When tetragonal MoFe4 (I4/m, no. 87) is calculated with r2SCAN, the formation energy per atom is 0.08 eV/atom. We ran r2SCAN on tetragonal Na2RuF6 (P4_2/mnm, no. 136) and found that its mean atomic volume is 13.8 Å^3/atom. When tetragonal RhPt6Ag (P4/mmm, no. 123) is calculated with r2SCAN, the imaginary part of the interband dielectric function at 0.5 eV is 106, the imaginary part of the interband dielectric function at 0.75 eV is 94, the imaginary part of the interband dielectric function at 1 eV is 88, the imaginary part of the interband dielectric function at 1.25 eV is 57, the imaginary part of the interband dielectric function at 1.5 eV is 37 and the imaginary part of the interband dielectric function at 2 eV is 24. We ran r2SCAN on rhombohedral Li4SrSb2 (R-3m, no. 166) and found that its formation energy per atom is -0.92 eV/atom. We ran r²SCAN+U on monoclinic BaCo2Sn2O7 (C2/m, no. 12) and found that its net magnetic moment μ is 0.00 μB per atom. We ran r²SCAN+U on tetragonal RbTl2Cu2F7 (I4/mmm, no. 139) and found that its mean atomic volume is 15.6 Å^3/atom. When tetragonal Ca2Cu3AlSi4 (P-4m2, no. 115) is calculated with r2SCAN, the ε_1 at 633 nm is 9.3 and the dielectric loss factor ε″ at 633 nm wavelength is 15. We ran r2SCAN on monoclinic Ba2Ag5Ga4 (C2/m, no. 12) and found that its number of 4p electrons per gallium atom in filled states is 2.7 and its occupied Ga 4p band center relative to the Fermi level is -2.94 eV. We ran r2SCAN on monoclinic La2Cu7In3 (P2/m, no. 10) and found that its mean atomic volume is 18.3 Å^3/atom. When orthorhombic Ba5Sr2Zn (Pbam, no. 55) is calculated with r2SCAN, the magnitude of the Zn quadrupole coupling constant is 3.83 MHz and the highest ν_NQR(Zn) is 1.15 MHz. We ran HSE06 on hexagonal Cu6WSiS8 (P6_3mc, no. 186) and found that its bandgap calculated with spin–orbit coupling (SOC) is 2.15 eV. We ran r2SCAN on orthorhombic BaSnSi2O6 (Cmcm, no. 63) and found that its C11 is 186 GPa, its C12 is 30.4 GPa, its C13 is 44.8 GPa, its C22 is 123 GPa, its C23 is 30.2 GPa and its C33 is 218 GPa. When triclinic C5H6N4 (P-1, no. 2) is calculated with r²SCAN+rVV10, the formation energy per atom is -0.04 eV/atom. When tetragonal HoCo2Ge2 (I4/mmm, no. 139) is calculated with r2SCAN, the magnitude of the Ge quadrupole coupling constant is 36.3 MHz and the highest ν_NQR(Ge) is 6.05 MHz. We ran r²SCAN+U on monoclinic Bi2MgVO6 (P2_1/c, no. 14) and found that its electron DOS effective mass is 2.4 m₀, its effective conduction band density of states (300 K) is 9.4e+19 per cm³, its CB1–CB2 separation within the CBM spin channel is 0.03 eV, its energy offset to the CBM of the other spin channel is 0.67 eV, its hole eff. mass is 2.2 m₀ and its effective hole mass for density of states calculations is 2.5 m₀. When hexagonal Ti2Co3Ge (P6_3/mmc, no. 194) is calculated with r2SCAN, the bare Drude plasma energy is 2.92 eV, the smallest principal Drude plasma energy ħω_p is 2.55 eV, the ħω of the lowest plasmon is 20.32 eV, the opaque-surface solar absorptance α_sol is 38 %, the daylight transmittance of a 10 nm film is 16 % and the spectral extent of optical hyperbolicity is 0.00 eV.